HSE06 run on BaZn2P2 (P-3m1) (remark: doubtful: it includes the strain energy of another functional's geometry) finished: enthalpy of formation = -0.8 eV per atom